Calculated properties

compound  system  method  remark  out-of-plane electric field E_z inside the film (negative if antiparallel to P) [MV/cm]
(0001)-oriented wurtzite Al₀.₇₅Sc₀.₂₅N between short-circuited zirconium-terminated ZrN(111) electrodes  8-cation-layer film, minority cations ordered in zigzag chains, NaCl-type ZrN electrodes strained to the film's lattice, monodomain, sharp interfaces  TASK on r2SCAN+rVV10 geometries  not checked against measurements; a band edge is near the Fermi level in r2SCAN+rVV10, so carriers may spill into the film  7.9
ferroelectric orthorhombic (Pca2_1) ZrO₂ (001) film sandwiched between short-circuited SrO-terminated SrVO₃(001) electrodes  8 cation planes thick, cubic perovskite SrVO3 strained to fit the film, abrupt single-domain model, polarization counted from cubic fluorite  PBEsol on r2SCAN+rVV10 geometries  not checked against measurements; the electrode is strained by up to 6.3%; sensitive to spin  1.2
short-circuited W(110)/Hf₀.₅Zr₀.₅O₂(001)/W(110) capacitor with a polar Pca2_1 film  8 cation planes thick, ordered alloy, bcc W strained to fit the film, abrupt single-domain model, polarization counted from cubic fluorite, with Ti in place of all the outermost cations at its top interface, polarized toward the top interface  TASK on r2SCAN+rVV10 geometries  not checked against measurements  2.2
a shorted capacitor of wurtzite AlN (0001) between O-ended IrO2(101) electrodes  8 cation planes thick, rutile IrO2 strained to fit the film, single domain  TASK on r2SCAN+rVV10 geometries  not checked against measurements; an electrode reconstructed; an interface reacted  -2.4
a shorted capacitor of tetragonal (P4mm) PbTiO3 (001) between VN(001) electrodes  17 cation planes thick, ending in TiO2, rock-salt VN strained to fit the film, abrupt single-domain model  RPBE on r2SCAN+rVV10 geometries  not checked against measurements; the electrode is strained by up to 5.3%; sensitive to the k-mesh; carriers spilled into the film in r2SCAN+rVV10, so barriers and fields reflect a pinned band edge, not the interface  -1.6
short-circuited Cr(001)/PbTiO₃(001)/Cr(001) capacitor with a tetragonal P4mm film  film: 17 cation layers, termination: TiO₂, electrodes: Cr (bcc) strained to the film, model: abrupt single-domain  LDA on r2SCAN+rVV10 geometries  not checked against measurements; carriers spilled into the film in r2SCAN+rVV10, so barriers and fields reflect a pinned band edge, not the interface  -1.3
W(110)/wz-Al₀.₆₇Sc₀.₃₃N(0001)/W(110) heterostructure under short-circuit conditions  8 cation layers thick, ordered alloy with zigzag minority-cation chains, bcc W strained to match the film, abrupt interfaces, single domain  LDA on r2SCAN+rVV10 geometries  not checked against measurements  2.6
short-circuited Ru(0001)/Hf₀.₅Zr₀.₅O₂(111)/Ru(0001) capacitor with a polar Pca2_1 film  6 cation planes thick, ordered alloy, hcp Ru strained to fit the film, abrupt single-domain model, polarization counted from cubic fluorite, with 1 O removed for each outermost cation at its top interface, polarized toward the top interface  r2SCAN+rVV10  not checked against measurements  -2.0
a shorted capacitor of wurtzite AlN (0001) between Al(110) electrodes  8 cation planes thick, fcc Al strained to fit the film, abrupt single-domain model  PBEsol on r2SCAN+rVV10 geometries  not checked against measurements  0.3
orthorhombic (Pca2_1) Hf₀.₅Zr₀.₅O₂(001) ferroelectric capacitor with Ti-terminated TiN(111) electrodes at zero bias  thickness: 6 cation planes, alloy: ordered, electrodes: TiN (B1) strained to the film, model: abrupt single-domain, P reference: cubic fluorite  PBEsol on r2SCAN+rVV10 geometries  not checked against measurements; the film is so thin that its interfaces distort its middle; the film became distorted at an interface  -2.5
a shorted capacitor of polar (Pca21) Hf0.5Zr0.5O2 (001) between Si-ended CoSi2(001) electrodes  8 cation planes thick, ordered alloy, fluorite-type CoSi2 strained to fit the film, abrupt single-domain model, polarization counted from cubic fluorite, with 1 O removed for each outermost cation at its top interface, polarized away from the top interface  r2SCAN+rVV10  not checked against measurements; the electrode is strained by up to 5.1%  0.0
a shorted capacitor of tetragonal (P4mm) PbTiO3 (001) between RuO2-ended SrRuO3(001) electrodes  25 cation planes thick, ending in PbO, cubic perovskite SrRuO3 strained to fit the film, abrupt single-domain model  r2SCAN+rVV10  not checked against measurements; carriers spilled into the film in r2SCAN+rVV10, so barriers and fields reflect a pinned band edge, not the interface  -2.8
a shorted capacitor of tetragonal (P4mm) BaTiO3 (001) between Al(001) electrodes  17 cation planes thick, ending in BaO, fcc Al strained to fit the film, abrupt single-domain model  TASK on r2SCAN+rVV10 geometries  not checked against measurements; an electrode reconstructed; sensitive to spin; carriers spilled into the film in r2SCAN+rVV10, so barriers and fields reflect a pinned band edge, not the interface; rough, as the potential in the film isn't linear  -0.1
shorted capacitor of polar (Pca21) Hf0.5Zr0.5O2 (001) on W(110) and under Mo(110)  8 cation planes thick, ordered alloy, bcc W and bcc Mo strained to fit the film, abrupt single-domain model, polarization counted from cubic fluorite, polarized toward the top interface  LDA on r2SCAN+rVV10 geometries  not checked against measurements  -0.7
(0001)-oriented wurtzite Al₀.₆₇Sc₀.₃₃N between short-circuited titanium-terminated TiN(111) electrodes  8 cation planes thick, ordered alloy with zigzag chains of the rarer cation, rock-salt TiN strained to fit the film, abrupt single-domain model, with 1/3 N removed for each outermost cation at its top interface, polarized toward the top interface  PBEsol on r2SCAN+rVV10 geometries  not checked against measurements; the electrode is strained by up to 5.6%  -0.4
Mo(110)/wz-Al₀.₆₇Sc₀.₃₃N(0001)/Mo(110) heterostructure under short-circuit conditions  6 cation layers thick, ordered alloy with zigzag minority-cation chains, bcc Mo strained to match the film, abrupt interfaces, single domain  TASK on r2SCAN+rVV10 geometries  not checked against measurements; the film is so thin that its interfaces distort its middle  4.3